DFT results

Calculations on orthorhombic Mg5Cu3 (space group Cmmm, #65) with hybrid DFT (HSE06) yield a cell volume per atom of 17.3 Å^3/atom.

With DFT (PBEsol), we obtain for CdHgSe2 (space group P4/mmm) (remark: without LO-TO splitting) a highest Γ-point phonon frequency of 165 cm-1.